Simulation summary

Within AM05, V_Ga^{0} (site 2 of 4) in Ga4Al2PAs5 (space group Pm) (supercell size: 24 atoms) (remark: doubtful) is found to have a net μ_spin per cell of 0.157 μB and a largest atomic spin magnetic moment of 0.041 μB.

Rh3In2S2 shandite was studied in mBEEF, where its electronic DOS in a window of about ±0.4 eV centered on the Fermi energy equals 0.421 states/eV per atom.

Within HSE06, CaYCuTe3 (space group P2_1/m) is found to have a formation energy of -1.37 eV atom⁻¹.

V_Cd^{0} in lithium cadmium borate (space group P-6) (supercell size: 36 atoms) was studied in r2SCAN+rVV10, where its net μ_spin per cell equals 1.997 μB and its largest atomic spin magnetic moment equals 0.509 μB.

the (11-20) PdNiF2 surface (space group R-3m) (4.3 Å thick film) was studied in r²SCAN (remark: doubtful: it includes the strain energy of another functional's geometry), where its surface energy per unit area equals 0.75 J/m2.

Within r²SCAN, the (010) surface of Nb2C (space group Pnma) (7.7 Å film) is found to have an electronic DOS in a window of about ±0.2 eV centered on the Fermi energy of 0.632 states/eV per atom.

RuPd3Si4 (space group Pm) was studied in HSE06, where its calculated VBM–CBM gap equals 0.00 eV.

Sc_Ti in brannerite UTi2O6 (substituted fraction x = 1/8) was studied in r²SCAN, where its net μ_spin per cell equals 7 μB and its largest atomic spin magnetic moment equals 1.756 μB.

The (110) surface of BaSn2Te3 (space group Pmc21) (4.1 Å film) was studied in PET-MAD-S 1.6 (machine-learned potential), where its surface energy per unit area equals 0.24 J/m2.

Within r2SCAN+rVV10+SOC, a neutral C vacancy (site 3 of 3) in Ti5TaC5 (space group P-1) (33-atom cell) is found to have an electronic DOS in a window of about ±0.4 eV centered on the Fermi energy of 0.348 states/eV per atom.

A neutral Sc-on-Zr antisite in ScZr2InN (space group P4/mmm) (30-atom cell, from the pure elements) was studied in vdW-DF-cx (remark: doubtful: it includes the strain energy of another functional's geometry), where its energy of formation equals -0.55 eV.

Within GGA-PBEsol, the (101) surface of TlInF3 (space group I4/mmm) (12.7 Å film) (remark: doubtful) is found to have a work function of 4.43 eV.